DFT results

rev-vdW-DF2 gives AlMe3 adsorbed on bare Au(111) (coverage 0.86 per nm², intact) (remark: the real surface's reconstruction is left out) a shortest bond from adsorbate Al to surface Au of 2.66 Å.